crystal & space group & theory & E$_{form}$ [eV per atom] \\
\hline
BaHfZn2 & P4/mmm & PBEsol & -0.06 \\